{"formula": "RbTl3Br6", "sg": "P21/c", "xc": "r2SCAN+rVV10", "hole mass (at 7° from the normal to the bc plane) [m_e]": 1.7, "hole mass (along b) [m_e]": 2.2, "hole mass (at 7° from c) [m_e]": 5.5}